DFT results

DFT (PBEsol) gives trigonal BaMgCu2V2O8 (P-3, #147) a lowest zone-centre optic mode frequency (negative when imaginary) of 80.55 cm^-1, a mean electronic dielectric constant ε_∞ of 5.897 and a direction-averaged n(0) of 2.428.